Nb₂O₅ (niobia) in Cmmm, +2% uniaxial strain along [001] by DFT-PBEsol => longest distance from Nb to its first shell of neighbours 2.208 Å, mean transverse strain -0.139 %
NbSnPtS₆ in Cm, -1.6% biaxial strain in the (010) plane by PBE+D3(BJ) => longest distance from Nb to its first shell of neighbours 2.611 Å, strain normal to the (010) plane 0.639 %
TiNb5C3N3 in Cm, -1.6% biaxial strain in the (010) plane by DFT-PBE => longest distance from Nb to its first shell of neighbours 2.268 Å, strain normal to the (010) plane 1.091 %
Nb₃TaO₈ in C222, -1% biaxial strain in the (100) plane by DFT-r2SCAN => longest distance from Nb to its first shell of neighbours 2.215 Å, strain normal to the (100) plane 0.742 %
Nb₂P₅ in Pnma by DFT-PBE => longest distance from Nb to its first shell of neighbours 3.002 Å
TaNbSb₂ in Imm2, +1.6% biaxial strain in the (100) plane by DFT-PBEsol => longest distance from Nb to its first shell of neighbours 2.782 Å, strain normal to the (100) plane -1.903 %
NbWMo₂ in Cmm2, +3% uniaxial strain along [100] by DFT-PBE => longest distance from Nb to its first shell of neighbours 3.288 Å, mean transverse strain -0.770 %
Nb₃W₃Zn₄ in Amm2, -2.4% biaxial strain in the (010) plane by DFT-PBE => longest distance from Nb to its first shell of neighbours 2.968 Å, strain normal to the (010) plane 1.987 %